Compound, Space group, Case, Theory, Remark, Result
ordered Zr0.8Ti0.2N(110) surface, I4/m, thickness t = 20.1 Å, HSE03, doubtful: it includes the strain energy of another functional's geometry, surface energy per unit area 2.28 J/m²
ordered Ca4Mg0.5Zn2.5, Amm2, -, MACE-MPA-0 (machine-learned potential), -, maximum zone-centre vibrational frequency of the computational cell 210.0 cm-1; alloy formation enthalpy from the I4/mmm parent compounds Ca4Mg3 and Ca4Zn3 -3.267 meV atom⁻¹